Compound  Symmetry  System  Theory  Remark  E$_{surf}$ [J/m2]
SrMnF$_{6}$  R$\bar{3}$m  (11$\bar{2}$0) surface plane, 7.1 Å thick layer  HSE06  -  0.2
Ti$_{3}$Ir  Immm  (010) surface plane, 4.4 Å thick layer  r²SCAN+SOC  doubtful: it includes the strain energy of another functional's geometry  2.1